With SevenNet-0 (machine-learned potential), we obtain for the (311) surface plane of bcc Au (6.4 Å thick film) a surface energy per unit area of 0.66 J/m2. Experiment gives Au (Fm-3m) a mean surface energy of 1.41 J/m² (at melting point, in vacuum, zero creep).

Calculations on the (111) surface of Se (Pm-3m) (6.4 Å film) with r2SCAN+D3(BJ)-ATM yield a theoretical E_g of 0.00 eV. In experiments on bulk Se (P3121), the band gap is 1.8 eV (298 K).

With r2SCAN meta-GGA, we obtain for the (100) surface plane of Mn4RhCo3 (I4/mmm, No. 139) (8.1 Å thick film) a D(E) averaged from about 0.2 eV below to about 0.2 eV above E_F of 0.667 states/eV per atom, a spin polarisation in the vicinity of the Fermi level of 44.61 % and a largest on-site spin moment of 3.789 μB.

Calculations on Mg substituting for Na in NaC (Immm) (1 in 16) with AM05 (remark: doubtful) yield a net spin magnetization integrated over the cell of 0.000 μB and a largest on-site spin moment of 0.000 μB.

Calculations on a neutral Te-on-S antisite in SrLaAgS2Te (Cmcm) (36-atom cell, from the pure elements) with DFT (PBEsol) yield a formation energy of 0.86 eV.

Calculations on TaPd5Zn4 (P4/mmm, No. 123) with PET-MAD-S 1.6 (machine-learned potential) yield an elastic stiffness c44 of 88.11 GPa, a Hill-averaged Poisson ratio of 0.350, a polycrystalline longitudinal sound velocity of 4.278 km s⁻¹, a transverse wave speed c_T in a polycrystalline solid of 2.056 km s⁻¹ and a Θ_D (elastic) of 282.9 K.

With HSE06 hybrid DFT, we obtain for Ge6SiC (P1, No. 1) a D(E) averaged from about 0.4 eV below to about 0.4 eV above E_F of 0.060 states/eV per atom.

Calculations on Ti2N (P-3m1) with r2SCAN meta-GGA yield an a-axis lattice constant of 2.992 Å and a lattice constant c of 4.779 Å.

Calculations on a Zr atom occupying a Np lattice site (ZrNp) in NpAl2 (Fd-3m, No. 227) (substitution level 1/8) with DFT (PBEsol) yield a D(E) averaged from about 0.4 eV below to about 0.4 eV above E_F of 1.772 states/eV per atom, a spin polarisation in the vicinity of the Fermi level of 66.13 %, a net spin magnetization integrated over the cell of 29.44 μB and a largest on-site spin moment of 3.825 μB.

Calculations on the (101) surface plane of Rh5Al (P4/mmm, No. 123) (10.6 Å thick film) with MS-PBEl yield a theoretical E_g of 0.00 eV.

Calculations on chalcopyrite CuAlSe2 with r2SCAN meta-GGA yield an average electron effective mass of 0.15 mₑ.

Calculations on Y8Bi2Te3S3 (C2/m, No. 12) with r2SCAN meta-GGA yield a theoretical E_g of 0.00 eV.

Calculations on TiNb5Ge2 (Amm2, No. 38) with PET-MAD-S 1.6 (machine-learned potential) yield a ΔH_f of -0.27 eV per atom.

With r2SCAN meta-GGA, we obtain for the neutral O vacancy (VO) (6-fold site) in Ba3LaSn2O9 (P-3m1, No. 164) (vs. pure elements, 30 atoms/cell) a formation energy of -0.24 eV.

Calculations on Ga4B2N4AsP (Cm, No. 8) with MVS yield an average electron effective mass of 0.33 mₑ.

With SCAN+rVV10, we obtain for Ir substituting for Mg in rock-salt MgSe (Fm-3m) (1 in 16) a net spin magnetization integrated over the cell of 1 μB and a largest on-site spin moment of 0.534 μB.

Calculations on an In atom occupying a Ti lattice site (InTi) in LiNbO3-type ZnTiO3 (substitution level 1/14) with HSE06 hybrid DFT (remark: doubtful: the k-mesh, or the interpolation on it, may be too coarse) yield a theoretical widest DOS gap near the Fermi level E_F of 4.525 eV. In experiments on undoped ZnTiO3 (R-3), the band gap is 3.1 eV.

With HSE06 hybrid DFT, we obtain for Cs2PbF2Cl2 (I4/mmm, No. 139) an average electron effective mass of 0.56 mₑ.

With r2SCAN meta-GGA, we obtain for Al3InPAsSb2 (Amm2, No. 38) an average electron effective mass of 0.21 mₑ.

With HSE06 hybrid DFT, we obtain for a neutral Cs-on-Ag antisite defect (CsAg) in Cs2AgAs (Cmcm, No. 63) (vs. pure elements, 32 atoms/cell) (remark: doubtful: it includes the strain energy of another functional's geometry) a formation energy of 1.81 eV.

With PET-OMAD-S (machine-learned potential), we obtain for ScTa3Nb5 (Imm2, No. 44) a cell volume per atom of 18.0 Å3/atom.

Calculations on the (100) surface plane of FeCoPtNi (I-4m2, No. 119) (7.3 Å thick film) with r2SCAN meta-GGA yield a surface energy per unit area of 2.40 J/m2.

With r2SCAN meta-GGA, we obtain for a Re atom occupying a Mg lattice site (ReMg) in alpha-Mg2C3 (substitution level 1/16) an a-axis lattice constant of 5.254 Å, a unit-cell parameter b of 6.440 Å, a lattice constant c of 3.677 Å, a ⟨d⟩ from the doped site to its 5 NNs of 2.098 Å and a ΔV_atom/V_atom of -0.678 %.

Calculations on CsMg2Zn2As3 (P-4m2) with r2SCAN meta-GGA yield an a-axis lattice constant of 4.305 Å and a lattice constant c of 10.77 Å.

With TM, we obtain for a neutral Pd vacancy (site 4 of 7) in Pd13Ag3 (Amm2) (32-atom cell, Pd-rich) (remark: doubtful: it includes the strain energy of another functional's geometry) a formation energy of 1.69 eV.

With r2SCAN meta-GGA, we obtain for Ga substituting for Al (site 2 of 3) in La2Ag3CuAl4 (P-4m2) (25% Ga) a D(E) averaged from about 0.4 eV below to about 0.4 eV above E_F of 0.572 states/eV per atom.

With MACE-MPA-0 (machine-learned potential), we obtain for BaZnSeS (P2/m) a ΔH_f of -1.32 eV per atom.

With PBEsol+DMFT, we obtain for Co3Ag (P-6m2, No. 187) a maximum long-time d-shell magnetic moment in the paramagnetic phase of 0.960 μB, a maximum instantaneous local moment of a d shell of 1.664 μB and a quasiparticle mass enhancement of 2.630.

Calculations on the (010) surface plane of InGaAsSb (Cm, No. 8) (6.5 Å thick film) with HSE06 hybrid DFT yield a VBM depth below vacuum of 5.16 eV.

With r2SCAN+D3(BJ), we obtain for neutral interstitial H (H_i) in Y8Si3Te3Se (R-3m, No. 166) (30 atoms per supercell) a D(E) averaged from about 0.4 eV below to about 0.4 eV above E_F of 0.350 states/eV per atom.

With r2SCAN+D3(BJ), we obtain for the (100) surface of Sc4CS3 (I4/mmm) (10.1 Å film) a D(E) averaged from about 0.2 eV below to about 0.2 eV above E_F of 0.336 states/eV per atom.

Calculations on As substituting for Ge in GeSb4Se4 (P-3m1) (1 in 4) with r2SCAN+rVV10+SOC (remark: doubtful: it includes the strain energy of another functional's geometry) yield a substitution energy of 1.09 eV.